According to optB88-vdW//rev-vdW-DF2, conversion of the ring species cyclo[CCH2CH2CHCHCH2CH2CH]* to cyclo[CCCH2CH2CHCHCH2CH2]* with release of H* onto Ru(0001) (remark: the same calculation in rev-vdW-DF2 missed its lab check) has an activation energy from the adsorbed reactant of 0.08 eV.
At the PBE0-D3(BJ)//ωB97X-D3(BJ) level, the F-loss channel forming MoOCl⁻ in DEA to gaseous MoOFCl (remark: not checked against measurements; a ground state's spin is unsure) shows a 0 K thermochemical limit for the reaction of 4.22 eV.
According to ωB97M-V//ωB97X-D3(BJ), the SiH3⁺ + SiH2 + 2e⁻ fragmentation channel of gas-phase Si2H5 under electron impact (remark: not checked against measurements) has a 0 K thermochemical limit for the reaction of 10.28 eV.
According to PW6B95-D3(BJ)//ωB97X-D3(BJ), the product complex of the gas-phase ligand exchange NbCl5 + Al(C2H5)3 → Nb(C2H5)Cl4 + Al(C2H5)2Cl (singlet) (remark: not checked against measurements) has an enthalpy relative to the separated reactants at 298 K of -145.8 kJ/mol.
At the rev-vdW-DF2//r2SCAN+rVV10 level, aniline adsorbed on clean Rh(111) surface (slab cell with a surface area of 0.99 nm²) (remark: this method missed its lab check on desorption; its electronic state is in doubt; r2SCAN+rVV10's magnetism here may be an artefact) shows a molecular E_ads, negative for exothermic adsorption of -2.84 eV.
At the HISS level, incorporated water (one molecule, as H2O or two hydroxyls) in InGaZnO4 glass cooled at 270 K ps⁻¹ (at a site beside a void where it rests at charge 0 as two hydroxyls, with O bonded to Ga at 1.85 Å, In at 2.09 Å, and O bonded to Zn at 1.96 Å, Zn at 2.01 Å, Zn at 2.15 Å) (remark: a learned potential made the glass; not checked against measurements, and a related check on crystals missed; one site in one model) shows an energy of the hydroxyl pair with respect to the undissociated molecule of -1.51 eV.
According to PBEsol, Cl substituting for Si at the coincidence interface of B20 CoSi(001) with Ta-terminated WC-type TaN(0001) (1.54 nm² of interface per solute atom, surface cell ratio 8:21, relative rotation 0°, residual TaN strain -0.5% / -1.5%) (remark: the same calculation in r2SCAN missed its lab check; an idealized interface, with no sites tried inside the TaN; the interface was relaxed in a higher electronic state; the conductor would break within itself first) has a solute-induced change in the work of separation per solute atom in the Rice-Wang model, solute on the CoSi side after fracture (negative = embrittling) of -2.40 eV.
According to r2SCAN with HSE06 band edges, a Pt_i center in rhombohedral perovskite LaAlO3 (remark: not converged with the cell's size; a lower state may be missing; spin-orbit coupling matters here, and is left out; less sure for a partly filled d or f shell; r2SCAN misplaces the host's 4f levels; the carriers may be the host's own; a charge may not be stable; the host's gap may be too narrow) has a (+3/+2) defect level above the top of the valence band of 0.42 eV and a (+3/+2) defect level below the bottom of the conduction band of 4.90 eV.
According to HSE06, the F_O–N_O pair in theta-Al2O3 (ground-state structure at each charge state q) (remark: the supercell may bias an open shell's anisotropy; not checked against measurements) has an E_f(strained) − E_f(unstrained) for q = +1 at E_F = E_VBM, hydrostatic ΔV/V_0 = -1.5% of 79 meV, an E_f(strained) − E_f(unstrained) for q = +1 at E_F = E_VBM, hydrostatic ΔV/V_0 = +1.5% of -81 meV, a strain-induced shift in formation energy under -2% in-plane biaxial strain on (001), q = +1, E_F = E_VBM of 208 meV, a strain-induced shift in formation energy under +2% in-plane biaxial strain on (001), q = +1, E_F = E_VBM of -243 meV, a ΔE_f (q = +1, E_F = E_VBM) at -1% strain under uniaxial stress along [100] of 18 meV and a ΔE_f (q = +1, E_F = E_VBM) at +1% strain under uniaxial stress along [100] of -21 meV.
According to LAK on r2SCAN geometries, an In atom (bonded to 5 O at 2.06 to 2.29 Å) in a-InGaZnO (In:Ga:Zn = 10:1:1) (quenched sample no. 1, free of defects) (remark: such values missed their lab check, which had only other elements; a learned potential made the glass; the sign means little, as η is near 1) has a nuclear quadrupole interaction constant C_Q(¹¹⁵In) of 179 MHz.
At the PBEsol level, S substituting for Mo at the tetragonal MoSi2(110)/Ta-terminated WC-type TaN(0001) coincidence interface (0.71 nm² of interface per solute atom, surface cell ratio 4:9, relative rotation 0.1°, residual TaN strain 2.8% / 2.5%) (remark: the same calculation in r2SCAN missed its lab check; an idealized interface, with no sites tried inside the TaN; the conductor would break within itself first) shows a solute-induced change in the work of separation per solute atom in the Rice-Wang model, solute on the TaN side after fracture (negative = embrittling) of -4.47 eV.
According to DD-r2SCAN, a vacancy of O next to a vacancy of O in wurtzite BeO [P63mc] (in its lowest form at each charge) (remark: not checked against measurements) has a defect relaxation volume for q = 0 of -3.4 Å3, a formation energy sensitivity to equibiaxial tensile strain in the (001) plane for the defect with charge 0, ∂E_form/∂ε of 76 meV/% and a dE_f/dε (uniaxial stress ∥ [100], tensile ε > 0, q = 0) of 28 meV/%.
According to ωB97M(2)//PBE0-D3(BJ), the gas-phase reaction PH2F → PH2 + F has a BDE at 298 K of 462.4 kJ/mol.
At the rev-vdW-DF2 level, the reaction CHC(CF3)O* + O* → CC(CF3)O* + OH* on the Ir(111) surface (remark: not checked against measurements) shows a surface reaction energy ΔE, each adsorbate in its own cell of 0.37 eV.
According to RPBE//r2SCAN+rVV10, the etch step (*Si)2(*SiH)SnH + F2(g) → (*Si)(*SiH)SnHF + *SiF (F2 breaking the Sn-Si back bond; Sn in place of the reacting Si atom) on Si(100)(2×1) with two H atoms per dimer (one on each Si) (1.18 nm² slab model) (remark: not checked against measurements) has a ΔE_rxn from isolated reactants to product of -5.38 eV.
According to r2SCAN, the 78 O atoms in amorphous oxide of Ga and Zn in the atomic ratio 1:5 (quenched sample no. 1, free of defects) (remark: not checked against measurements; a learned potential made the glass) has an average initial-state chemical shift in O 1s binding energy for the 5 atoms coordinated to 2 Ga and 1 Zn, with respect to the mean over all oxygen atoms of 0.08 eV, an average initial-state chemical shift in O 1s binding energy for the 13 atoms coordinated to 1 Ga and 2 Zn, with respect to the mean over all oxygen atoms of -0.33 eV, an average initial-state chemical shift in O 1s binding energy for the 22 atoms coordinated to 1 Ga and 3 Zn, with respect to the mean over all oxygen atoms of 0.18 eV, an initial-state ΔBE(O 1s), avg. of the 6 atoms bonded to 3 Zn vs. avg. of all O of -0.48 eV and an initial-state ΔBE(O 1s), avg. of the 29 atoms bonded to 4 Zn vs. avg. of all O of 0.04 eV.